Calculated properties

PET-MAD-S 1.6 (machine-learned potential) predicts that Ta4NbW5 (P4/mmm) (remark: without LO-TO splitting) has a highest zone-center phonon frequency of 206 cm⁻¹.

HISS+SOC predicts that the (001) surface of GaNbO4 (P2/c) (12.4 Å film) has an electron affinity of 3.51 eV.